Simulation summary

compound & symmetry & system & functional & remark & result & expt. \\
\hline
Cr2VAs2I2 & C2/m & -1% biaxial strain in the (001) plane & SevenNet-0 (machine-learned potential) & - & E$_{strain}$ 1.326 meV per atom; mean in-plane stress (negative in compression) -0.993 GPa & - \\
ordered Ba$_{0.5}$Ca$_{0.5}$TiO$_3$ & #225 & - & HSE03 & - & calculated E$_g$ (direct) 2.986 eV & - \\
TiTaW2 & Cmm2 & - & EAM (force field) & - & lowest q = 0 optical phonon frequency ν$_{opt}$ (minus sign if imaginary) 62.33 cm⁻¹ & - \\
ordered PbS$_{0.5}$Se$_{0.5}$ & #129 & - & rVV10 & without LO-TO splitting & ω$_{max}$(Γ) 177 cm⁻¹ & - \\
gamma-CuI & F-43m & - & PBE & - & calculated electronic band gap 1.1 eV & band gap 3.12 eV (γ, zincblende, 0 K, direct) \\
GeSi$_{11}$ & #25 & - & GLLB-SC & - & directional harmonic mean hole mass ⟨1/m$_h$*⟩⁻¹ 0.226 mₑ & - \\
CdPbSSe & #160 & - & AM05 & - & cell volume per atom 24 A^3/atom & - \\
HfZrTiS6 & R3 & on the lattice of HfZrTiSe6 & LDA & - & calculated electronic band gap 0.6 eV & - \\
BaLaFe$_2$O$_6$ & #225 & spins alternating (111) planes & PBEsol & - & cell volume per atom 12 A^3/atom & - \\
In4Ga4P5As3 & Cm & Cm order with 58% unlike pairs & PET-MAD-S 1.6 (machine-learned potential) & - & E$_{form}$ -0.4 eV atom⁻¹ & - \\
Ti$_2$AuCuSi$_4$ & #115 & at 10 GPa & PBEsol & - & N(E) within ~0.2 eV of E$_F$ 0.439 states/eV per atom & - \\
TaWTe$_4$ & - & 2D form, +1% biaxial strain in its plane & PET-OMat-S (machine-learned potential) & - & E$_{strain}$ 1.738 meV per atom; average in-plane stress (tensile positive) 0.718 N/m & - \\
InBCO & - & 2D form & HSE06 & - & calculated E$_g$ (direct) 2.014 eV & - \\
ordered CoPdSi$_{0.5}$Ge$_{0.5}$ & #187 & - & PET-OMat-S (machine-learned potential) & not the ground state & cell volume per atom 13 A^3/atom & - \\
W2Se3Te & P3m1 & - & GW (G₀W₀@PBE) & - & calculated electronic band gap 1.2 eV & - \\
ordered GeS$_{0.5}$Se$_{0.5}$ & - & 2D form & revPBE & doubtful: it relaxed to a cell whose proportions differ from the given one's by over 8% & IP 5.1 eV & - \\